Computed values

HSE06 predicts that orthorhombic Sr₂BN₂Cl [Pnma] has a computed lowest direct bandgap of 4.05 eV. r2SCAN gives triclinic Na₂Li₂Sr₂CaSi₂N₆ [P1] a ΔE_f of -0.94 eV atom⁻¹.